DFT results

## Au₃PSe₄ [Pmn2₁, No. 31]
AM05 results
formation energy: 0.14 eV per atom

## CuVF6 [R-3]
LDA results
remark: doubtful: it includes the strain energy of another functional's geometry
formation energy: -2.54 eV per atom

## Ca₃Sc₃Sn₂TaO₁₄ [P321, No. 150]
MACE-MPA-0 (machine-learned potential) results
formation energy: -2.91 eV per atom

## BaLi₄Sb₂ [R3̄m, No. 166]
PBEsol results
formation energy: -0.79 eV per atom

## Ba₃V₂O₆ [I4/mmm, No. 139]
r2SCAN results
formation energy: -2.84 eV per atom

## K4ZnAsP [R3m]
r2SCAN results
formation energy: -0.56 eV per atom

## NbMoCo [P3m1, No. 156]
r2SCAN results
formation energy: 0.34 eV per atom

## C₆H₆INO [P2₁, No. 4]
HSE06+D3(BJ) results
formation energy: -0.15 eV per atom

## TiMnIrPd [P4₂/mmc, No. 131]
PET-OMat-S (machine-learned potential) results
formation energy: -0.53 eV per atom

## Ca₂RuCu₃O₆ [C2/m, No. 12]
r2SCAN results
formation energy: -1.69 eV per atom

## Pb₄GeS₄Se [R3m, No. 160]
N12 results
formation energy: -0.37 eV per atom

## PbTiGeO₅ [C2/c, No. 15]
HSE06 results
formation energy: -2.19 eV per atom